Computed values

When ScTi4Co5 (space group P4/mmm) is calculated with DFT-r2SCAN, the interband ε2 (3 eV) is 26 and the interband ε2 (5 eV) is 9.2.